DFT results

MoIr2 (I41/amd), (101) surface, 7.6 Å film / GGA-PBEsol / calculated energy gap: 0.0 eV
Hf3TaSe8 (P-3m1) / optB88-vdW / density of states N(E) averaged over approximately EF ± 0.4 eV: 0.247 states/eV per atom
strontium lead sulfide (Sr4PbS5) (I4/m) / OFR2 (remark: doubtful) / me*: 0.47 m₀
HfTi5In6 (Immm), (001) surface, 6.3 Å film / optB88-vdW / calculated energy gap: 0.0 eV
VMnRuCo intermetallic (F-43m) / LDA (remark: doubtful: it includes the strain energy of another functional's geometry) / formation energy from the elements: 0.0 eV per atom
Sc8As3PTe3 (R-3m), neutral As-on-Te antisite defect (AsTe), 30-atom cell / r²SCAN+SOC / density of states N(E) averaged over approximately EF ± 0.4 eV: 0.526 states/eV per atom
Mg4Sn3Ge3O16 (P3m1), neutral Mg vacancy (site 2 of 4), 26-atom cell, from the pure elements / LDA (remark: doubtful: it includes the strain energy of another functional's geometry) / formation enthalpy: 10.4 eV
TiSn3S7Se (R3m), As-on-S substitution (AsS) (site 3 of 3), 1 in 14 / optB86b-vdW (remark: doubtful: it includes the strain energy of another functional's geometry) / ΔE_sub: 1.6 eV
Sc2Hf2CoIrCu2 (P-4m2) / BEEF-vdW / density of states N(E) averaged over approximately EF ± 0.4 eV: 0.741 states/eV per atom
thallium indium fluoride (TlInF3) (C2/m), (010) facet, 8.7 Å film / r²SCAN / mean NN distance: 2.184 Å / slab thickness d between the centres of the outermost atoms: 6.968 Å / shortest interatomic contact: 2.080 Å
Ba2ZnAsSb (P21/m), (100) facet, 14.9 Å film / HSE / calculated energy gap: 1.0 eV
SrB2C2 (I4/mcm), (100) surface, 10.8 Å film / PET-OMAD-S (machine-learned potential) / E_surf: 2.3 J m⁻²
hafnium molybdenum antimonide (HfMoSb) (I4/mmm), Re-on-Mo substitution (ReMo), 10% Re / r²SCAN / cell length a: 4.372 Å / length of lattice vector c: 13.22 Å / mean dopant-site bond length (CN = 12): 2.904 Å / atomic volume change ΔΩ/Ω0: -0.216 %
SrCa5Zn4 intermetallic (P4/mmm), (110) facet, 5.2 Å film / r²SCAN (remark: doubtful) / density of states N(E) averaged over approximately EF ± 0.2 eV: 0.818 states/eV per atom
iron indium sulfide (FeIn2S4) (I-42m), (101) facet, 9.9 Å film / PET-OMat-S (machine-learned potential) / E_surf: 0.4 J m⁻²
Ag3ZnAl6 (P-3m1), neutral Al vacancy (site 1 of 3), 40-atom cell, from the pure elements / r²SCAN / formation enthalpy: 1.0 eV
Li2SrSnSe4 (I-42m), Na substituting for Li, 1 in 8 / r²SCAN / ΔE_sub: 0.3 eV
Ti2NbIn intermetallic (Fm-3m) / GGA-PBEsol / density of states N(E) averaged over approximately EF ± 0.2 eV: 0.877 states/eV per atom / Fermi-surface average of vF: 3.582 10⁵ m/s / G_Hill: 51.31 GPa / Young's modulus (Voigt–Reuss–Hill average): 136.7 GPa / C11: 183.6 GPa / C12: 112.4 GPa
Rh2PtIn intermetallic (I4/mmm), Cd-on-In substitution (CdIn), 1 in 8 / r²SCAN / density of states N(E) averaged over approximately EF ± 0.4 eV: 1.058 states/eV per atom
MgCo6Zn6 intermetallic (C2/m), Rh-on-Co substitution (RhCo) (site 1 of 2), 1 in 12 / GGA-PBEsol / cell length a: 9.601 Å / lattice constant b: 8.440 Å / length of lattice vector c: 4.802 Å / mean dopant-site bond length (CN = 10): 2.541 Å / atomic volume change ΔΩ/Ω0: 1.519 %
strontium orthogermanate (Sr2GeO4) (I4/mmm), neutral Ge self-interstitial (Ge_i), 35-atom cell, from the pure elements / HSE (remark: doubtful: it includes the strain energy of another functional's geometry) / formation enthalpy: 6.5 eV
SiGe (Imm2), neutral Si-on-Ge antisite defect (SiGe) (next to 3 Ge and 1 Si), 32-atom cell, Si-rich / r²SCAN / formation enthalpy: 0.0 eV
mercury magnesium zinc telluride (HgMgZn2Te4) (Pm) / HSE / mean atomic volume: 32 Å3/atom
Y3Ir2In4 (P-6) / r²SCAN+D3(BJ)-ATM / density of states N(E) averaged over approximately EF ± 0.4 eV: 0.529 states/eV per atom
Fe5Ir intermetallic (P4/mmm), (101) facet, 8.0 Å film / r²SCAN+rVV10 / density of states N(E) averaged over approximately EF ± 0.2 eV: 0.632 states/eV per atom / spin polarization around the Fermi energy: -44.43 % / highest spin moment of any atom: 3.310 Bohr magnetons
PdAl (P213), Cd substituting for Al, 1 in 16 / r²SCAN / ΔE_sub: 1.6 eV
InAl3GaBP6 (Cm) / r²SCAN-L (remark: doubtful: it includes the strain energy of another functional's geometry) / formation energy referenced to the Cm phases of InGa4BP6 and InAl4BP6: 1.291 meV per atom
barium hafnium oxide (Ba2HfO4) (I4/mmm), (001) facet, 20.0 Å film / r²SCAN / VBM depth below vacuum: 3.8 eV
Au2Cu3 intermetallic (P4/m) / GGA-PBEsol / density of states N(E) averaged over approximately EF ± 0.4 eV: 0.275 states/eV per atom
TaFePt14 intermetallic (P4/mmm), neutral vacant Pt site (VPt) (site 1 of 5), 32-atom cell / r²SCAN / density of states N(E) averaged over approximately EF ± 0.4 eV: 0.917 states/eV per atom / spin polarization around the Fermi energy: -4.98 % / total spin magnetic moment of the cell: 11.45 Bohr magnetons / highest spin moment of any atom: 3.648 Bohr magnetons
Pd7AuNi4Zn4 (Amm2), middle pair / GGA-PBEsol / density of states N(E) averaged over approximately EF ± 0.4 eV: 1.213 states/eV per atom / spin polarization around the Fermi energy: -28.13 % / total spin magnetic moment of the cell: 2.499 Bohr magnetons / highest spin moment of any atom: 0.302 Bohr magnetons
Ba5Sr4Mg intermetallic (P4/mmm), (110) facet, 12.3 Å film / MACE-MPA-0 (machine-learned potential) / E_surf: 0.3 J m⁻²